Q: What does transition-state theory on r2SCAN+rVV10 give for the reaction Mg-O + NH3 → Mg-NH2 + H-O of one molecule with one Mg-O bond in amorphous CaMgSi2O6 (at one 2.19 Å bond picked as typical, with the attacked Mg bonded to 6 O, and the leaving O to 1 Si, 2 Mg and 1 Ca at angles of 93°, 113° and 138° to the bond) (remark: not checked against measurements; a learned potential made the glass; other bonds change too; may be several orders of magnitude too high; the search is unsure in glasses with a metal; no tunnelling or back reaction)?
A: The log10 of the reaction rate per bond in s⁻¹ at 25 °C, in equilibrium with the gas at 1 bar is -21.9.

Q: What does transition-state theory on r2SCAN+rVV10 give for the reaction Mg-O + NH3 → Mg-NH2 + H-O of one molecule with one Mg-O bond in amorphous MgSiO3 (at one 2.09 Å bond picked as typical, with the attacked Mg bonded to 5 O, and the leaving O to 1 Si and 3 Mg at angles of 91°, 95° and 104° to the bond) (remark: not checked against measurements; a learned potential made the glass; other bonds change too; may be several orders of magnitude too high; the search is unsure in glasses with a metal; rough, as the saddle's unstable mode wasn't resolved; a higher saddle may lie on the way; no tunnelling or back reaction)?
A: The log10 of the reaction rate per bond in s⁻¹ at 25 °C, in equilibrium with the gas at 1 bar is -38.0.

Task: estimate the transition-state theory on r2SCAN+rVV10 result for the reaction Nb-O + NH3 → Nb-NH2 + H-O of one molecule with one Nb-O bond in non-crystalline Nb2O5 (one bond chosen for product stability, 1.86 Å long, coordination 5 O at the attacked Nb and 2 Nb at the leaving O, angle at that O 110°) (remark: not checked against measurements; a learned potential made the glass; other bonds change too; may be several orders of magnitude too high; the search is unsure in glasses with a metal; the attacked bond doesn't fully break; counted from a lower form of the glass; no tunnelling or back reaction).
Answer: log10 of the reaction rate per bond in s⁻¹ at 25 °C, in equilibrium with the gas at 1 bar -4.1

Task: estimate the transition-state theory on r2SCAN+rVV10 result for the reaction Si-H + NH3 → Si-NH2 + H2 of one molecule with one Si-H bond in H12Si108 model of a-Si:H with 10% H (one typical site, bond length 1.5 Å, first shell of attacked Si: H 1.50 Å, Si 2.30 Å, Si 2.32 Å, Si 2.32 Å, first shell of leaving H: 1 Si) (remark: not checked against measurements; a learned potential made the glass; other bonds change too; some cells of the glass have a lower form; the highest of 2 saddles; no tunnelling or back reaction).
Answer: log10 of the reaction rate per bond in s⁻¹ at 400 °C, in equilibrium with the gas at 1 bar -2.6 and log10 of the reaction rate per bond in s⁻¹ at 900 °C, in equilibrium with the gas at 1 bar 1.0

Task: estimate the transition-state theory on r2SCAN+rVV10 result for the reaction Ge-Ge + CH3OH → Ge-OCH3 + H-Ge of one molecule with one Ge-Ge bond in non-crystalline GeSe (at a 2.72 Å bond chosen as representative, where the Ge under attack is bound to 2 Se and 1 Ge and the departing Ge to 2 Se and 2 Ge, the latter's back bonds at 114°, 115° and 127° to the bond) (remark: not checked against measurements; a learned potential made the glass; includes a lasting rearrangement of the glass; no tunnelling or back reaction).
Answer: log10 of the reaction rate per bond in s⁻¹ at 400 °C, in equilibrium with the gas at 1 bar -10.5 and log10 of the reaction rate per bond in s⁻¹ at 900 °C, in equilibrium with the gas at 1 bar -4.5

Task: estimate the transition-state theory on r2SCAN+rVV10 result for the reaction Si-O + HF → Si-F + H-O of one molecule with one Si-O bond in non-crystalline Y2Si2O7 (for one 1.57 Å Si–O bond chosen for a low-energy transition state, attacked Si bonded to 4 O, leaving O bonded to 1 Si and 2 Y at 125° and 140° to that bond) (remark: not checked against measurements; a learned potential made the glass; other bonds change too; may be several orders of magnitude too high; the search is unsure in glasses with a metal; the highest of 2 saddles; the attacked bond doesn't fully break; no tunnelling or back reaction).
Answer: log10 of the reaction rate per bond in s⁻¹ at 25 °C, in equilibrium with the gas at 1 bar 5.5

Task: estimate the transition-state theory on r2SCAN+rVV10 result for the reaction Si-O + H2 → Si-H + H-O of one molecule with one Si-O bond in non-crystalline La2Si2O7 (for one 1.63 Å Si–O bond chosen for a low-energy transition state, attacked Si bonded to 4 O, leaving O bonded to 1 Si and 2 La at 99° and 124° to that bond) (remark: not checked against measurements; a learned potential made the glass; other bonds change too; may be several orders of magnitude too high; the search is unsure in glasses with a metal; the highest of 2 saddles; rough, as the saddle's unstable mode wasn't resolved; includes a lasting rearrangement of the glass; a higher saddle may lie on the way; no tunnelling or back reaction).
Answer: log10 of the reaction rate per bond in s⁻¹ at 25 °C, in equilibrium with the gas at 1 bar -21.8

Task: estimate the transition-state theory on r2SCAN+rVV10 result for the reaction Si-O + HCl → Si-Cl + H-O of one molecule with one Si-O bond in non-crystalline Al2SiO5 (single site picked for low TS energy, d(Si–O) = 1.57 Å, attacked Si coordination 4 O, leaving O coordination 1 Si + 1 Al, ∠Si–O–Al = 134°) (remark: not checked against measurements; a learned potential made the glass; other bonds change too; the search is unsure in glasses with a metal; the attacked bond doesn't fully break; includes a lasting rearrangement of the glass; no tunnelling or back reaction).
Answer: log10 of the reaction rate per bond in s⁻¹ at 400 °C, in equilibrium with the gas at 1 bar -2.3 and log10 of the reaction rate per bond in s⁻¹ at 900 °C, in equilibrium with the gas at 1 bar 0.9